Computed values

## amorphous SiO2 with 4.1 OH per nm², bis(ethylcyclopentadienyl)ruthenium adsorbed on a full inhibitor layer of butyltrihydroxysilane (bound by Si(nBu)(OH)3 + H* → SiC4H11O2* + H2O; 2.8 per nm²), less one molecule per cell,, 1.45 nm² cell
transition-state theory on HSE06-D3(BJ)//r²SCAN+rVV10 results
remark: not checked against measurements; one patch of a glass that a learned potential made; the slab has a lower form; with estimated vibrations
activation energy for molecular desorption from the Arrhenius equation at 250 °C: 0.99 eV
base-10 logarithm of the rate constant for desorption of the intact molecule in s⁻¹ at 150 °C: 6.4
base-10 logarithm of the rate constant for desorption of the intact molecule in s⁻¹ at 250 °C: 8.7
base-10 logarithm of the rate constant for desorption of the intact molecule in s⁻¹ at 350 °C: 10.2

## amorphous Si3N4 with 4.3 NH2 and 4.3 NH per nm², (benzene)(1,3-cyclohexadiene)ruthenium adsorbed on a full inhibitor layer of acetic acid (bound by AcOH + NH2* → C2H3O2* + NH3; 4.3 per nm²), 1.16 nm² cell
transition-state theory on optB88-vdW//r²SCAN+rVV10 results
remark: not checked against measurements; one patch of a glass that a learned potential made; the slab has a lower form; with estimated vibrations
activation energy for molecular desorption from the Arrhenius equation at 250 °C: 0.91 eV
base-10 logarithm of the rate constant for desorption of the intact molecule in s⁻¹ at 150 °C: 7.1
base-10 logarithm of the rate constant for desorption of the intact molecule in s⁻¹ at 250 °C: 9.2
base-10 logarithm of the rate constant for desorption of the intact molecule in s⁻¹ at 350 °C: 10.6

## bare W(110), MoO2Cl2 adsorbed on a full inhibitor layer of aniline (bound by aniline → C6H6N* + ½ H2; 2.0 per nm²), 1.48 nm² cell
transition-state theory on r²SCAN+rVV10 results
remark: not checked against measurements; with estimated vibrations
activation energy for molecular desorption from the Arrhenius equation at 400 °C: 4.45 eV
log10 of the prefactor of molecular desorption in s⁻¹ at 400 °C: 18.0
base-10 logarithm of the rate constant for desorption of the intact molecule in s⁻¹ at 250 °C: -24.9
base-10 logarithm of the rate constant for desorption of the intact molecule in s⁻¹ at 400 °C: -15.3
base-10 logarithm of the rate constant for desorption of the intact molecule in s⁻¹ at 550 °C: -9.3